Calculated properties

Crystal & Symmetry & System & Functional & Remark & Result \\
\hline
hexagonal Ni3C & P6322 & - & GGA-PBEsol & - & mean density of states in a window of roughly ±0.2 eV centred on EF 0.646 states/eV per atom \\
monoclinic WTi4(010) slab & P21/m & t_film = 4.6 Å & r²SCAN & - & mean density of states in a window of roughly ±0.2 eV centred on EF 1.720 states/eV per atom \\
tetragonal Au2RhY(100) slab & I4/mmm & t_film = 8.0 Å & GGA-PBEsol & - & mean density of states in a window of roughly ±0.2 eV centred on EF 0.542 states/eV per atom \\
orthorhombic Pd3PtW2(110) slab & Pmm2 & t_film = 9.0 Å & r2SCAN+SOC & - & mean density of states in a window of roughly ±0.2 eV centred on EF 0.564 states/eV per atom \\
tetragonal Ni4GdAs2(001) slab & P42/mnm & t_film = 9.3 Å & GGA-PBEsol & - & mean density of states in a window of roughly ±0.2 eV centred on EF 0.875 states/eV per atom; spin polarization near the Fermi level -6.44 %; largest local magnetic moment (spin contribution) 6.947 Bohr magnetons \\
tetragonal Sn2Ru2Mg(100) slab & P4/mbm & t_film = 3.7 Å & TM & doubtful & mean density of states in a window of roughly ±0.2 eV centred on EF 0.847 states/eV per atom \\
MnNi3Ga & - & (110) film, about 8 Å thick (on the ordered crystal's own axes) & HSE & - & mean density of states in a window of roughly ±0.2 eV centred on EF 0.300 states/eV per atom; spin polarization near the Fermi level -9.12 %; largest local magnetic moment (spin contribution) 4.137 Bohr magnetons \\
orthorhombic Co2Fe3Mn(010) slab & Cmmm & t_film = 17.9 Å & r²SCAN & - & mean density of states in a window of roughly ±0.2 eV centred on EF 0.616 states/eV per atom; spin polarization near the Fermi level -48.41 %; largest local magnetic moment (spin contribution) 3.263 Bohr magnetons \\